DFT results

Task: estimate the r²SCAN+rVV10 result for a SrTiO3-based perovskite alloy with 4 Na on the Sr sublattice and 4 Nb on the Ti sublattice per 8 formula units (one quasirandom arrangement, vanishing stress tensor, sp. gr. P1) (remark: not checked against measurements).
Answer: average Nb bond length 1.971 Å, shortest Nb bond length 1.873 Å, ECN of Nb 5.8, maximum Nb displacement from the ideal position 0.17 Å and maximum O displacement from the ideal position 0.48 Å